Calculated properties

Q: What does HSE06 give for CuGeSb (space group P213)?
A: The formation energy per atom is 0.22 eV/atom.

Q: What does r2SCAN+D3(BJ) give for monocalcium aluminate (space group P21/m)?
A: The formation energy per atom is -3.38 eV/atom.
In the lab, CaAl2O4 (orthorhombic) shows a formation enthalpy of -2326 kJ/mol.

Q: What does PBEsol give for ScPd2Cu (space group P4/mmm)?
A: The formation energy per atom is -0.71 eV/atom.

Q: What does MS2 give for PtAg (space group P-6m2)?
A: The formation energy per atom is -0.02 eV/atom.

Q: What does LDA give for Sc4SnS7 (space group P-3m1)?
A: The formation energy per atom is -1.80 eV/atom.

Q: What does WC give for Ag3NbSe3Te (space group R3m)?
A: The formation energy per atom is -0.34 eV/atom.

Q: What does LDA give for InBiTe2 (space group R-3m) (remark: doubtful: it includes the strain energy of another functional's geometry)?
A: The formation energy per atom is -0.21 eV/atom.

Task: estimate the PBEsol result for VMoB4 (space group P6/mmm).
Answer: formation energy per atom -0.57 eV/atom

Task: estimate the PBEsol result for Zn5Ti (space group Cmmm).
Answer: formation energy per atom -0.14 eV/atom

Q: What does r2SCAN+D3(BJ)-ATM give for BiVZr (space group I4/mmm)?
A: The formation energy per atom is -0.21 eV/atom.

Task: estimate the r2SCAN+rVV10 result for ordered Sn2Te2.5S0.5 (space group C2/m).
Answer: formation energy per atom -0.26 eV/atom

Q: What does PBEsol give for Rb4HCl2Br (space group P2/m)?
A: The formation energy per atom is -1.49 eV/atom.

Q: What does PBEsol give for Ra2ZnSeO6 (space group Fm-3m)?
A: The formation energy per atom is -1.75 eV/atom.

Q: What does HSE06 give for W2Nb2GeSi7 (space group P4mm)?
A: The formation energy per atom is -0.39 eV/atom.

Task: estimate the rVV10 result for Lu2BrClI4 (space group Pm).
Answer: formation energy per atom -1.82 eV/atom

Task: estimate the r2SCAN result for K2RbGd3S6 (space group C2/m).
Answer: formation energy per atom -2.15 eV/atom